First-principles data

* reaction Ru(C6H6)* + O* → Ru* + cyclo[CH(O)CHCHCHCHCH]* on Ru(10-15): harmonic transition-state theory on optB88-vdW//rev-vdW-DF2 (remark: the same calculation in rev-vdW-DF2 missed its lab check on barriers; the saddle is only one stage's, and another may be higher; DFT didn't follow the whole path) base-10 logarithm of the per-site forward rate constant in s⁻¹ at 200 °C and unit coverages -12.3, base-10 logarithm of the per-site forward rate constant in s⁻¹ at 300 °C and unit coverages -8.1, base-10 logarithm of the per-site forward rate constant in s⁻¹ at 400 °C and unit coverages -5.1, log10 of the reverse rate constant in s⁻¹ at 300 °C, per site at unit coverages 6.9
* splitting of BH$_2$OC(CH$_3$)(CHC(CH$_3$)(O))* on Mo(111) into co-product adsorbates acetylacetonate (acac*) and BH$_2$*, acac: acetylacetonate: harmonic transition-state theory on optB88-vdW//rev-vdW-DF2 (remark: the same calculation in rev-vdW-DF2 missed its lab check on barriers) log10 of the forward rate constant in s⁻¹ at 200 °C 9.9, log10 of the forward rate constant in s⁻¹ at 300 °C 10.4, log10 of the forward rate constant in s⁻¹ at 400 °C 10.7, log10 of the reverse rate constant in s⁻¹ at 300 °C, per site at unit coverages 3.5, reactive sticking coefficient at 300 °C (log10) 0.0
* H-transfer step from adsorbed CH$_3$CHCHC to the Rh(111) surface, CH$_3$CHCHC* → CH$_2$CHCHC* + H*: harmonic transition-state theory on r2SCAN+rVV10//rev-vdW-DF2 (remark: the same calculation in rev-vdW-DF2 missed its lab check on barriers; the slab's lower magnetic state isn't used) log10 of the forward rate constant in s⁻¹ at 200 °C 8.8, log10 of the forward rate constant in s⁻¹ at 300 °C 9.5, log10 of the forward rate constant in s⁻¹ at 400 °C 10.0, log10 of the reverse rate constant in s⁻¹ at 300 °C, per site at unit coverages 5.1